Computed values

TS of the protolysis SiBr4(g) + PH3(g) → PH2SiBr3(g) + HBr(g), along the singlet reaction coordinate | ωB97X-D3(BJ) | H-Br distance (forming bond): 1.96 Å | H-Br Mayer bond order (forming bond): 0.26
reactant complex (RC) of the protolysis BBr2OH(g) + H2O(g) → BBr(OH)2(g) + HBr(g), S = 0 | ωB97X-D3(BJ) | H-Br distance (bond that the reaction forms): 2.80 Å | H-Br Mayer bond order (bond that the reaction forms): 0.03